{"compound": "iridium(III) selenide (Ir2Se3)", "space_group": "No. 167", "system": "conduction electrons", "method": "r2SCAN + SOC", "remark": "The undoped crystal's own electrons and holes change the coefficient by 10 μV/K or more up to 10¹⁸ per cm³ at 600 K and up to 10²⁰ at 900 K, and the second set's often at heavier doping and lower temperature too. Those values, of which some even have their sign reversed, hang on the gap, and on giving electrons and holes the same relaxation time. r2SCAN usually makes a gap too narrow. HSE06 gives these bands a gap of 1.07 eV", "maximum power factor per unit relaxation time (PF/τ) at 300 K [×10¹⁰ W/(m K² s)]": 16, "maximum power factor per unit relaxation time (PF/τ) at 600 K [×10¹⁰ W/(m K² s)]": 52, "maximum power factor per unit relaxation time (PF/τ) at 900 K [×10¹⁰ W/(m K² s)]": 79}